aqueous silicon nitride etch step in which water breaks the Si-N bond of the model cluster Si(NHSiH₃)₂(OH)-NHSiH₃ with the help of F⁻, 3 further explicit waters, etchant at 1 mol/L, associative path by PBE0-D3(BJ)/SMD//B3LYP-D4 (remark: this method missed its lab check) → G_rel of the product complex (25 °C, reference: infinitely separated reactants) -17.2 kJ mol⁻¹
isolated slab with 5 metal-atom layers built from bulk antipolar Pbca ZrO₂ in the (001) orientation, indexed on a 10.1 × 5.3 × 5.1 Å cell, bare by one-shot HSE06 on r2SCAN+rVV10 orbitals and geometries (remark: not checked against measurements; the k-mesh can miss a band edge) → average bulk-based EA of the two surfaces 2.43 eV
a-Si₃N₄ slab terminated by NH₂ (4.3 nm⁻²) and NH (4.3 nm⁻²), dicarbonyl(cyclopentadienyl)(ethyl)ruthenium adsorbed on a full inhibitor layer of acetic acid (bound by AcOH + NH2* → C2H3O2* + NH3; 4.3 per nm²), less one molecule per cell,, 1.16 nm² cell by HSE06-D3(BJ)//r2SCAN+rVV10 (remark: not checked against measurements; one patch of a glass that a learned potential made; the slab has a lower form) → adsorption energy of the intact molecule, negative when bound -0.86 eV
gas-phase abstraction Ru(CH2CHCHCH2)(PhEt) + Cl → Ru(cyclo[C(CHCH3)CHCHCHCHCH])(CH2CHCHCH2) + HCl, PhEt: ethylbenzene by PBE0-D3(BJ)//ωB97X-D3(BJ) (remark: the same calculation in ωB97M-V missed its lab check on activation energies; the saddle lies below the separated products) → 298 K activation enthalpy for the doublet channel measured from the separated-reactant asymptote -71.1 kJ mol⁻¹
thermal ALD of CoAl on Al/Co-terminated CoAl(110) from Co(EtCp)2, then AlCl3, then H2, doses: 10 Pa for 2 s then 100 Pa for 10 s then 100 Pa for 10 s, with 5 s purges by a mean-field microkinetic model on RPBE//rev-vdW-DF2 (worse than guessing on published processes) (remark: this model missed its lab check; the model has no sink for the precursor's carbon, so any that stays limits growth; no growth of CoAl; that may be false, as this functional puts deposition too far uphill; not yet steady) → net per-cycle Al growth at 400 °C -0.023 atoms/nm², net per-cycle Co growth at 400 °C 0.00 atoms/nm²
amorphous Ga-Zn oxide (Ga:Zn = 1:5), Zn atom (bonded to 4 O; 3.89 Å from the defect) at an O vacancy holding two H (charge 0; as two H on metals; the missing O was bonded to 2 Ga and 1 Zn; nearest metals Ga at 1.7 Å, Zn at 1.9 Å, Ga at 2.9 Å, Zn at 3.4 Å and Zn at 3.6 Å) by LAK on r2SCAN geometries (remark: such values missed their lab check; a learned potential made the glass; includes a lasting rearrangement of the glass) → C_Q(⁶⁷Zn) -22.0 MHz
amorphous InGaZnO_x (In/Ga/Zn molar ratio 4/2/3), metal with a share of the trapped electrons at interstitial H (charge -1; with two electrons trapped on metals) by LAK on r2SCAN geometries (remark: such values missed their lab check, which had only other elements; a learned potential made the glass; most sites may ionize in a larger cell; some sites include a lasting rearrangement of the glass; most sites are probably less stable than at charge +1) → ¹¹⁵In C_Q magnitude (mean of the 5 sites with 5 O neighbors) 148 MHz
a-HfO₂ slab with 6.7 surface OH per nm², reaction O-H* + Hf(MeCp)2Me(OMe) → O-Hf(MeCp)2Me* + MeOH (Hf(MeCp)2Me(OMe) = methoxo(methyl)bis(methylcyclopentadienyl)hafnium) at a full inhibitor layer of acetic acid (bound by AcOH + OH* → C2H3O2* + H2O; 6.7 per nm²), less one molecule per cell,, 1.19 nm² cell, gas at 10 Pa by transition-state theory on ωB97M-V//r2SCAN+rVV10 (remark: not checked against measurements; a surface atom is drawn up, over an unknown barrier; an unconfirmed saddle; one patch of a glass that a learned potential made; with estimated vibrations) → Arrhenius activation energy for reaction from the adsorbed state (250 °C) 1.30 eV, log10(k/s⁻¹) from the adsorbed state at 250 °C -1.8, log10(k_rev/s⁻¹) at 250 °C 6.9, log10 of the reactive uptake coefficient at 250 °C -13.2
monoclinic HfO₂, space group P21/c, doped with zinc (9.38% of cation sites) and containing 4.69% compensating oxygen vacancies, stress-free, one quasi-random Hf29Zn3O61 cell by r2SCAN (remark: not checked against measurements) → direction-averaged optical permittivity 4.44
alpha-aluminum oxide in R3̄c, point defect Cᵢ, charge +2 by r2SCAN (remark: metastable, as the same atoms form a lower defect) → q_Bader(O) for one atom 2.8 Å from the defect center -1.67 e, Al Bader charge averaged over 2 atoms located 2.9 Å from the center of the defect 2.51 e, q_Bader(O) for one atom 2.9 Å from the defect center -1.67 e, q_Bader(O) for one atom 3.0 Å from the defect center -1.67 e, q_Bader(O) for one atom 3.5 Å from the defect center -1.67 e, q_Bader(O) for one atom 3.8 Å from the defect center -1.68 e
gas-phase reaction HfCp2Me2 + HF → HfCp2MeF + CH4 by PBE0-D3(BJ) (remark: not checked against measurements; the reactants first form a complex; the barrier from the reactants' complex may be much higher) → ΔH^‡ at 298 K for one step, referenced to isolated reactants -1.4 kJ mol⁻¹, entropy of activation at 298 K and 1 bar (elementary step, from separated reactants) -151 J/(mol K)
a-InGaZnO₄ at a low density of 4.75 g/cm³, Ga atom (bonded to 4 O; 2.45 Å from the defect) at an O vacancy holding two H (charge +2; as one H on metal and a hydroxyl; the missing O was bonded to 2 In and 1 Ga; nearest metals Ga at 1.7 Å, In at 2.0 Å, In at 2.4 Å, Ga at 3.3 Å and Zn at 3.8 Å) by HSE06 on r2SCAN geometries (remark: such values missed their lab check; a learned potential made the glass) → C_Q (e²qQ/h) of ⁷¹Ga 14.9 MHz
PH₃ adsorbed on TiN(111) with a full monolayer of O at the next N lattice sites and 1/3 ML H bonded to the O, coverage 1.08 per nm², intact by r2SCAN+rVV10 (remark: an idealized termination) → shortest nonbonded P···H distance between adsorbate P and surface H 2.37 Å, largest change in P-H bond length on adsorption -0.006 Å
reaction H2* → 2 H* on Ru(0001) precovered with 1.9 PhEt per nm², 1.59 nm² cell, PhEt: ethylbenzene by RPBE//rev-vdW-DF2 (remark: the clean surface's cell may differ in width) → ΔE_TS relative to the clean surface (gas-phase reference for both) 0.43 eV
SrTiO₃ perovskite with 2 Y on Ti sites and 1 oxygen vacancy per 8 f.u., lowest arrangement found, stress-free, space group P1, pseudocubic axes a ≤ b ≤ c by r2SCAN+rVV10 (remark: this method missed its lab check; the cell is polar, so this may be a frozen ferroelectric's response; omits the quantum motion that keeps real SrTiO3 non-polar) → soft-mode frequency along the a axis 162 cm⁻¹, ω_soft (E ∥ b) 173 cm⁻¹, c-axis soft-mode frequency 72 cm⁻¹, soft-mode fraction of the ionic dielectric tensor component ε_ion,aa 0.11, b-axis soft-mode contribution normalized to the b-axis ionic dielectric constant 0.10, proportion of the ionic dielectric response along c arising from the soft phonon 0.09
reaction Mo((CH3)3CN)Cl* → MoCl* + (CH3)3CN* on Mo(110) by r2SCAN+rVV10//rev-vdW-DF2 (remark: this method puts whole depositions too far uphill) → reaction energy at infinite separation of the adsorbed species -0.04 eV